{"formula": "TaHfN3", "sg": "Pnma", "xc": "r²SCAN", "enthalpy of formation [eV/atom]": -1.47}
{"formula": "Ba4SrH4(CN2)3", "sg": "R-3m", "xc": "r²SCAN", "enthalpy of formation [eV/atom]": -0.82}
{"formula": "GaFe2B2H", "sg": "Cmmm", "xc": "r²SCAN", "enthalpy of formation [eV/atom]": 0.04}
{"formula": "MgPbTeO6", "sg": "P321", "xc": "r²SCAN", "enthalpy of formation [eV/atom]": -1.52}